N-incorporated SiO2 on the polar surfaces of 4H-SiC, O vacancy (charge 0; 2.3 Å into the amorphous SiO2 from the interface at the C face (000-1) of 4H-SiC; nearest its centre are Si at 1.4 Å, Si at 1.4 Å and O at 2.4 Å) in a stack
functional: PBEsol on HSE06 geometries
remark: atoms' shifts narrowly missed their lab check; one small model of the interface
defect-induced initial-state N 1s core-level shift for one atom 3.7 Å from the defect center: 0.02 eV
defect-induced initial-state Si 2p core-level shift for one atom 4.0 Å from the defect center: 0.06 eV

Si3N4 on polar GaN surfaces, N dangling bond (backed by two Si and one Ga) (charge -1; 1.1 Å into the amorphous Si3N4 from the interface at the Ga face (0001) of GaN; nearest its centre are N at 0.0 Å, Si at 1.7 Å and Si at 1.7 Å) in a stack
functional: PBEsol on HSE06 geometries
remark: atoms' shifts narrowly missed their lab check; one small model of the interface
defect-induced initial-state N 1s core-level shift for one atom 0.0 Å from the defect center: -1.91 eV
change in Si 2p binding energy on introducing the defect (initial-state model, single atom, lower in value of 2 kinds of site 1.7 Å from the defect centre): -0.85 eV
initial-state ΔBE(Si 2p) due to the defect (single atom, higher ΔBE of 2 site types 1.7 Å from defect center): -0.76 eV
defect-induced initial-state Ga 2p core-level shift for one atom 1.9 Å from the defect center: -0.73 eV
defect-induced chemical shift of the nitrogen 1s binding energy (initial state, one atom, 3rd highest value among 3 environments at 2.8 Å from the defect centre): -0.76 eV
initial-state N 1s binding-energy shift caused by the defect, mean over 2 atoms 2.8 Å from the defect's centre, the 2nd highest in value of 3 sorts there: -0.59 eV